Calculated properties

CaLaPTe(11$\bar{2}$0) surface (R3m, rhombohedral), film thickness 10.8 Å | HSE06 hybrid DFT | theoretical band gap: 1.29 eV
BiBr$_{5}$Sr$_{4}$(100) surface (C2/m, monoclinic), film thickness 9.2 Å | DFT (PBEsol) | theoretical band gap: 1.36 eV